Computed values

r2SCAN run on AuCu2GaS4 (space group I-42m) finished: average DOS within approximately ±0.4 eV of the Fermi level = 0.577 states/eV per atom
HISS run on trigonal GaIn5Te4Se2 (space group P3m1), neutral missing selenium atom (next to 6 In), 36-atom supercell finished: average DOS within approximately ±0.4 eV of the Fermi level = 0.252 states/eV per atom
AM05 run on Pd5Au (space group C2/m), (100) surface, 11.3 Å film finished: average DOS within approximately ±0.2 eV of the Fermi level = 1.988 states/eV per atom
PBEsol run on LaRhNiSnAs (space group P4/nmm), (100) surface, 4.3 Å film finished: average DOS within approximately ±0.2 eV of the Fermi level = 0.702 states/eV per atom
r2SCAN run on rhombohedral Fe-Co compound Fe7Co (space group R-3m), neutral missing iron atom (site 4 of 4), 32-atom supercell finished: average outward movement of the atoms coordinating the defect site = -0.108 angstrom, largest displacement magnitude among host-lattice atoms = 0.137 angstrom
PBEsol run on tetragonal lanthanum gold germanide (LaAu2Ge2) (space group P4/nmm) finished: average DOS within approximately ±0.4 eV of the Fermi level = 0.350 states/eV per atom
PBEsol run on LaYPdCu (space group F-43m), Ag substituting for Cu, 1 in 8 finished: average DOS within approximately ±0.4 eV of the Fermi level = 0.788 states/eV per atom
r2SCAN run on tetragonal lanthanum ruthenium iron phosphide (LaRuFeP2) (space group I-4m2), (100) face, t_film = 5.9 Å finished: mean NN distance = 2.353 angstrom, distance between the top and bottom atomic planes of the slab = 4.495 angstrom, minimum interatomic distance = 2.123 angstrom